Calculated properties

HSE06 hybrid DFT gives Sr2CuInO4 (P2_1/c) a calculated least direct gap of 3.33 eV and a calculated band gap with spin-orbit coupling of 3.32 eV. r2SCAN meta-GGA gives Cu8Ge3 (C2/m) a density of 8.72 g/cm³, an energy above competing phases of 62 meV/atom, a cohesive energy of 3.83 eV/atom and a states at Fermi level of 0.31 per eV per atom.